First-principles data

crystal; system; functional; effective volume of one added cadmium atom [Å³]; ΔM_tot of the cell on adding one Cd atom [μ_B]
aluminum nitride; Cd_i defect; DFT (r2SCAN); 22.2; 0.00